Computed values

At the vdW-DF level, a neutral La$_{i}$ center in MgLa$_{2}$Ge$_{2}$ in #127 (30-atom cell, from the pure elements) (remark: doubtful: it includes the strain energy of another functional's geometry) shows a formation energy of 3.1 eV.
According to PET-OMat-S (machine-learned potential), a neutral C interstitial in YScB4 in P6/mmm (24-atom cell, from the pure elements) has a formation energy of 2.2 eV.
At the SOGGA level, a neutral V$_{O}$ center (5-fold site) in LaCuO$_{3}$ in #74 (40-atom cell, from the pure elements) (remark: doubtful: it includes the strain energy of another functional's geometry) shows a formation energy of 1.3 eV.
At the r2SCAN meta-GGA level, a neutral F interstitial in CsScHgF6 in P312 (27-atom cell, from the pure elements) shows a formation energy of 0.2 eV.
At the r2SCAN meta-GGA level, a neutral V$_{Te}$ center in La$_{6}$IrTe$_{2}$ in #157 (27-atom cell, from the pure elements) shows a formation energy of 4.6 eV.
At the PET-MAD-S 1.6 (machine-learned potential) level, a neutral Sn vacancy (site 1 of 2) in MgPb3Sn2Se6 in P3m1 (36-atom cell, from the pure elements) shows a formation energy of 0.5 eV.
At the r2SCAN+rVV10 level, a neutral V$_{Te}$ center (site 1 of 4) in Ge$_{8}$SSe$_{3}$Te$_{4}$ in #6 (32-atom cell, from the pure elements) shows a formation energy of 1.9 eV.
At the rev-vdW-DF2 level, a neutral V$_{Se}$ center (next to 1 Pt and 2 Sn) in a sheet of Sn$_{2}$PtS$_{4}$Se$_{2}$ (27-atom cell, from the pure elements) (remark: doubtful: it includes the strain energy of another functional's geometry) shows a formation energy of 1.5 eV.
According to r2SCAN+D3(BJ)-ATM, a neutral V$_{Mg}$ center in MgCdZnSe$_{3}$ in #156 (54-atom cell, from the pure elements) (remark: doubtful: it includes the strain energy of another functional's geometry) has a formation energy of 5.4 eV.
According to PET-OMat-S (machine-learned potential), a neutral V$_{Mo}$ center in ZrTiMoPd in #216 (32-atom cell, from the pure elements) has a formation energy of 0.7 eV.
According to vdW-DF2, a neutral Cu$_{Ca}$ center (3-fold site) in SrCa$_{2}$Cu$_{2}$ in #9 (30-atom cell, from the pure elements) (remark: doubtful: it includes the strain energy of another functional's geometry) has a formation energy of 0.6 eV.
At the GGA-PBEsol level, a neutral V$_{N}$ center (site 3 of 8) in In$_{6}$GaAlN$_{8}$ in #8 (32-atom cell, from the pure elements) shows a formation energy of 2.8 eV.
At the HSE06 hybrid DFT level, a neutral La$_{Sr}$ center in SrLaSi$_{3}$ in #63 (30-atom cell, from the pure elements) (remark: doubtful: it includes the strain energy of another functional's geometry) shows a formation energy of -0.7 eV.
At the GGA-PBEsol level, a neutral Mn$_{Hf}$ center (14-fold site) in Hf$_{3}$ZrMn$_{2}$ in #123 (24-atom cell, from the pure elements) (remark: doubtful) shows a formation energy of 1.3 eV.
At the HSE06 hybrid DFT level, a neutral V$_{Cr}$ center (site 1 of 4) in Ta$_{3}$Cr$_{8}$Ga in #156 (36-atom cell, from the pure elements) (remark: doubtful: it includes the strain energy of another functional's geometry) shows a formation energy of 2.2 eV.
According to SevenNet-l3i5 (machine-learned potential), a neutral V$_{P}$ center in Ca$_{5}$P$_{3}$H in #193 (36-atom cell, from the pure elements) has a formation energy of 2.5 eV.